DFT results

| Compound | Space group | Method | E$_{form}$ [eV atom⁻¹] |
|---|---|---|---|
| CsLi2TeI | I4mm | r²SCAN+rVV10 | -1.4 |